Computed values

With LAK on r2SCAN geometries, we obtain for a Zn atom (bonded to 4 O; 3.83 Å from the defect) at an O vacancy (charge +2; the missing O was bonded to 2 In and 1 Zn; nearest metals In at 2.3 Å, Zn at 2.3 Å, In at 2.7 Å, Zn at 2.8 Å and Zn at 2.9 Å) in a-InZnO (In:Zn = 1:3) (remark: such values missed their lab check; a learned potential made the glass; the sign means little, as η is near 1) a C_Q (e²qQ/h) of ⁶⁷Zn of 19.1 MHz. With LAK on r2SCAN geometries, we obtain for a Zn atom (bonded to 4 O and 1 H; to 4 O without the defect; 1.87 Å from the defect) at interstitial H (charge -1; as H on metal; nearest metals Ga at 1.7 Å, Zn at 1.9 Å, Ga at 2.4 Å, Ga at 2.6 Å and Ga at 3.2 Å) in amorphous InGaZnO4 (cooled at 3 K/ps) (remark: such values missed their lab check; a learned potential made the glass; usually not the lowest form at this charge) a C_Q (e²qQ/h) of ⁶⁷Zn of 10.1 MHz. With LAK on r2SCAN geometries, we obtain for a Zn atom (neighbours O at 2.00, 2.00, 2.02, 2.05 and 2.44 Å; nearest metal Zn at 2.90 Å; 2.25 Å from the defect) at an O vacancy (charge +2; the missing O was bonded to 2 In and 2 Zn; nearest metals Zn at 2.3 Å, In at 2.4 Å, Zn at 2.5 Å, In at 2.6 Å and Zn at 3.0 Å) in amorphous In-Ga-Zn-O (In:Ga:Zn = 5:1:6) (remark: such values missed their lab check; a learned potential made the glass; the sign means little, as η is near 1) a C_Q (e²qQ/h) of ⁶⁷Zn of -16.9 MHz and a η<sub>Q</sub> of 0.93. Calculations on a Zn atom (bonded to 5 O; 2.60 Å from the defect) at interstitial H (charge +1; as a hydroxyl; nearest metals Zn at 2.5 Å, Zn at 2.6 Å, Zn at 2.6 Å, Zn at 2.9 Å and Zn at 3.0 Å) in amorphous In-Ga-Zn-O (In:Ga:Zn = 1:1:2) with HSE06 on r2SCAN geometries (remark: such values missed their lab check; a learned potential made the glass; includes a lasting rearrangement of the glass) yield a C_Q (e²qQ/h) of ⁶⁷Zn of -28.0 MHz. Calculations on a Zn atom (bonded to 4 O; 2.53 Å from the defect) at interstitial H (charge -1; as a hydroxyl; nearest metals Zn at 2.5 Å, Ga at 2.8 Å, In at 2.8 Å, In at 3.0 Å and In at 3.0 Å) in amorphous In-Ga-Zn-O (In:Ga:Zn = 2:1:1) with HSE06 on r2SCAN geometries (remark: such values missed their lab check; a learned potential made the glass; it may ionize in a larger cell; metals trap two of the electrons, and in HSE06 such forms are almost never as stable as charge +1) yield a C_Q (e²qQ/h) of ⁶⁷Zn of 35.1 MHz. Calculations on a Zn atom (bonded to 4 O; 3.45 Å from the defect) at an O vacancy (charge +2; the missing O was bonded to 1 Ga and 2 Zn; nearest metals Zn at 2.4 Å, Ga at 2.5 Å, Zn at 2.7 Å, Zn at 3.0 Å and Zn at 3.4 Å) in amorphous In-Ga-Zn-O (In:Ga:Zn = 5:1:3) with LAK on r2SCAN geometries (remark: such values missed their lab check; a learned potential made the glass; includes a lasting rearrangement of the glass) yield a C_Q (e²qQ/h) of ⁶⁷Zn of 25.8 MHz. Calculations on a Zn atom (bonded to 4 O at 1.92 to 2.00 Å) in amorphous In-Ga-Zn-O (In:Ga:Zn = 3:1:2) (quenched structure 5, no defects) with r2SCAN with semicore states (remark: such values missed their lab check; a learned potential made the glass) yield a C_Q (e²qQ/h) of ⁶⁷Zn of 24.9 MHz. Calculations on a Zn atom (bonded to 4 O; 3.68 Å from the defect) at interstitial H (charge -1; as H on metal; nearest metals Zn at 1.7 Å, In at 1.8 Å, Zn at 2.6 Å, Ga at 3.2 Å and Zn at 3.2 Å) in amorphous In-Ga-Zn oxide (In:Ga:Zn = 1:1:4) with HSE06 on r2SCAN geometries (remark: such values missed their lab check; a learned potential made the glass; usually not the lowest form at this charge) yield a C_Q (e²qQ/h) of ⁶⁷Zn of 12.7 MHz. With HSE06 on r2SCAN geometries, we obtain for a Zn atom (bonded to 4 O; 3.72 Å from the defect) at an O vacancy holding one H (charge -1; as H on metal; the missing O was bonded to 2 Ga and 2 Zn; nearest metals Ga at 1.8 Å, Ga at 2.2 Å, Zn at 2.4 Å, Zn at 2.6 Å and Zn at 2.9 Å) in amorphous In-Ga-Zn-O (In:Ga:Zn = 1:3:6) (remark: such values missed their lab check; a learned potential made the glass; metals trap two of the electrons, and in HSE06 such forms are almost never as stable as charge +1) a C_Q (e²qQ/h) of ⁶⁷Zn of 18.9 MHz. Calculations on a Zn atom (bonded to 4 O at 1.89 to 2.06 Å) in amorphous In-Ga-Zn oxide (In:Ga:Zn = 10:1:1) (defect-free, quenched sample 3) with r2SCAN with semicore states (remark: such values missed their lab check; a learned potential made the glass) yield a C_Q (e²qQ/h) of ⁶⁷Zn of 21.9 MHz.